First-principles data

- MnCoNi₂ (100) [#139], t_film = 3.5 Å: DFT (r2SCAN) density of electronic states g(E) within roughly 0.2 eV on either side of the Fermi level 0.790 states/eV per atom, spin polarization P close to the Fermi level -57.49 %, max. atomic spin moment ms 4.057 μB
- YCo₂AlC (100) [#63], t_film = 5.7 Å: HSE12s density of electronic states g(E) within roughly 0.2 eV on either side of the Fermi level 0.454 states/eV per atom
- Ti3TaRu2 [P4/mmm]: hybrid DFT (HSE06) density of electronic states g(E) within roughly 0.2 eV on either side of the Fermi level 0.545 states/eV per atom
- ordered Mg₂.₅Zn₀.₅Ga₂ (110) [#123], t_film = 9.3 Å: hybrid DFT (HSE06) density of electronic states g(E) within roughly 0.2 eV on either side of the Fermi level 0.335 states/eV per atom
- Hf₄NiGe₄ (110) [#12], t_film = 10.4 Å: DFT (r2SCAN) density of electronic states g(E) within roughly 0.2 eV on either side of the Fermi level 0.584 states/eV per atom
- InGa₄Bi (112̄0) [#191], t_film = 7.1 Å: DFT (r2SCAN) (remark: doubtful) density of electronic states g(E) within roughly 0.2 eV on either side of the Fermi level 0.393 states/eV per atom
- Hf3Si, (100) film, about 11 Å thick, with Mn for the outermost Hf: DFT-PBEsol density of electronic states g(E) within roughly 0.2 eV on either side of the Fermi level 0.913 states/eV per atom, spin polarization P close to the Fermi level -6.58 %, max. atomic spin moment ms 3.466 μB
- BaAg2AlSe4 [I222], (100) surface, 10.4 Å film: hybrid DFT (HSE06) (remark: doubtful: a label or description may not fit the structure that was computed) density of electronic states g(E) within roughly 0.2 eV on either side of the Fermi level 0.324 states/eV per atom